Computed values

Crystal; Case; Functional; Absolute frequency of the imaginary mode [cm⁻¹]; r(B–H) for the extra bond linking the two reactants [angstrom]; Mayer bond order of the extra boron–hydrogen bond connecting the two reactant fragments; net Hirshfeld charge on the first reactant moiety [e]
transition state for the gas-phase protolysis reaction BF2CH3 + HF → BF3 + CH4; on the singlet potential energy surface; ωB97X-D3(BJ); 1193; 1.51; 0.14; -0.03